Computed values

| formula | symmetry | case | functional | density of states within about 0.4 eV of the Fermi energy [states/eV per atom] |
|---|---|---|---|---|
| CaW2B6 | Immm | C substituting for B (8-fold site), 1 in 18 | r2SCAN meta-GGA | 0.225 |